Calculated properties

| crystal | space group | functional | result |
|---|---|---|---|
| YRhB2O6 | P21/c | r²SCAN | theoretical least direct gap 2.11 eV |
| triclinic MnLaF6 | P-1, #2 | HSE | theoretical least direct gap 4.23 eV; density 4.64 g/cm³ |
| MgAlNbWN4 | P3m1 | HSE | theoretical least direct gap 1.07 eV |
| monoclinic Cr8NiCd3S16 | Cc, #9 | HSE | theoretical least direct gap 1.85 eV |